{"formula": "(11-20)-oriented Co1 Fe1 Ni2 surface", "sg": "No. 164", "case": "3.7 Å thick", "xc": "HSE06", "remark": "doubtful: the run may have ended in a false, metastable or unconverged electronic or spin state", "DOS within ~0.2 eV of EF [states/eV per atom]": 0.267, "spin polarisation near the Fermi level [%]": -9.53}
{"formula": "(110)-oriented Ag8 Au2 Zn1 surface", "sg": "No. 12", "case": "7.8 Å thick", "xc": "r2SCAN", "remark": "doubtful", "DOS within ~0.2 eV of EF [states/eV per atom]": 0.270}
{"formula": "(001)-oriented Co8 Ir1 surface", "sg": "No. 139", "case": "3.5 Å thick", "xc": "r2SCAN", "remark": "doubtful", "DOS within ~0.2 eV of EF [states/eV per atom]": 0.694, "spin polarisation near the Fermi level [%]": -59.83}
{"formula": "(110)-oriented Fe2 Pd1 Pt1 surface", "sg": "No. 123", "case": "5.7 Å thick", "xc": "HISS", "remark": "doubtful: the run may have ended in a false, metastable or unconverged electronic or spin state", "DOS within ~0.2 eV of EF [states/eV per atom]": 0.325, "spin polarisation near the Fermi level [%]": -29.93, "maximum atom-resolved spin moment [μB]": 3.639}
{"formula": "Pt1 S2 Se2 Ta1", "sg": "No. 8", "xc": "rev-vdW-DF2", "DOS within ~0.2 eV of EF [states/eV per atom]": 0.562}
{"formula": "(11-20)-oriented As1 Sc2 Te1 surface", "sg": "No. 166", "case": "13.8 Å thick", "xc": "r2SCAN+rVV10", "DOS within ~0.2 eV of EF [states/eV per atom]": 0.514}
{"formula": "(001)-oriented Au1 Pd3 Sn1 surface", "sg": "No. 15", "case": "9.2 Å thick", "xc": "PBEsol", "DOS within ~0.2 eV of EF [states/eV per atom]": 0.486}
{"formula": "As2 Ba1 Ru2", "case": "thin (101)-oriented layer, ca. 8 Å thick, in the ordered crystal's own setting, outermost As sites occupied by Sb", "xc": "BLYP", "DOS within ~0.2 eV of EF [states/eV per atom]": 0.978}
{"formula": "eta-AuSn4", "sg": "Ccce", "xc": "PBEsol", "DOS within ~0.2 eV of EF [states/eV per atom]": 0.443}
{"formula": "Sc4TiSb5", "sg": "I4/mmm", "case": "(001) surface, 14.4 Å film", "xc": "HSE06", "DOS within ~0.2 eV of EF [states/eV per atom]": 0.236}
{"formula": "(110)-oriented Cr4 Mo1 surface", "sg": "No. 87", "case": "9.1 Å thick", "xc": "r2SCAN", "DOS within ~0.2 eV of EF [states/eV per atom]": 0.802}
{"formula": "Ag2 Co1 Cu3", "sg": "No. 164", "xc": "GAM", "DOS within ~0.2 eV of EF [states/eV per atom]": 0.545, "spin polarisation near the Fermi level [%]": -49.45, "maximum atom-resolved spin moment [μB]": 1.868}
{"formula": "Ca3 Ga3 Pt1 Sn2", "sg": "No. 189", "xc": "PBEsol", "DOS within ~0.2 eV of EF [states/eV per atom]": 0.299, "shear modulus (VRH average) [GPa]": 35.65, "E_Hill [GPa]": 89.45, "elastic modulus C11 [GPa]": 91.22, "elastic modulus C12 [GPa]": 41.57, "elastic modulus C13 [GPa]": 42.39}
{"formula": "Ga3 Pd1 Sn1", "sg": "No. 11", "xc": "PBEsol", "DOS within ~0.2 eV of EF [states/eV per atom]": 0.335, "shear modulus (VRH average) [GPa]": 22.54, "E_Hill [GPa]": 62.01, "Poisson's ratio (Hill)": 0.375, "polycrystalline longitudinal elastic wave velocity vl [km s⁻¹]": 3.787, "vt (polycrystal) [km s⁻¹]": 1.692}
{"formula": "Sc6Zn5Sn", "sg": "Cmmm", "case": "(010) surface, 21.3 Å film", "xc": "LDA (VWN)", "DOS within ~0.2 eV of EF [states/eV per atom]": 1.038}
{"formula": "(0001)-oriented Ru3 V1 surface", "sg": "No. 194", "case": "6.3 Å thick", "xc": "PBEsol", "DOS within ~0.2 eV of EF [states/eV per atom]": 1.297}
{"formula": "(001)-oriented Ga2 Ge4 Ir4 Sr1 surface", "sg": "No. 121", "case": "8.9 Å thick", "xc": "LDA", "DOS within ~0.2 eV of EF [states/eV per atom]": 0.476}
{"formula": "Ge1 S2 Sc3", "case": "thin (001)-oriented layer, ≈11-Å-thick layer, film plane {110} in the underlying cubic frame, outermost Sc exchanged for Al", "xc": "r2SCAN", "DOS within ~0.2 eV of EF [states/eV per atom]": 0.401}
{"formula": "CaMgCu", "sg": "Pbcm", "case": "(100) surface, 17.1 Å film", "xc": "HSE06", "DOS within ~0.2 eV of EF [states/eV per atom]": 0.488}
{"formula": "Pd2 Ti1", "sg": "No. 139", "xc": "HSE06", "DOS within ~0.2 eV of EF [states/eV per atom]": 0.478, "average vF [10⁵ m/s]": 4.101}
{"formula": "(101)-oriented B1 Pt2 Rh4 Sc2 surface", "sg": "No. 139", "case": "18.4 Å thick", "xc": "HSE06", "DOS within ~0.2 eV of EF [states/eV per atom]": 0.623}
{"formula": "(100)-oriented La1 Mg2 Pd2 surface", "sg": "No. 139", "case": "6.2 Å thick", "xc": "HSE06", "remark": "doubtful", "DOS within ~0.2 eV of EF [states/eV per atom]": 0.281}
{"formula": "ScPt", "case": "(110) film, about 14 Å thick, with Pd for the outermost Pt", "xc": "PBEsol", "DOS within ~0.2 eV of EF [states/eV per atom]": 0.619}
{"formula": "Y2Pt4InGa", "sg": "P-3m1", "xc": "LDA", "DOS within ~0.2 eV of EF [states/eV per atom]": 0.507}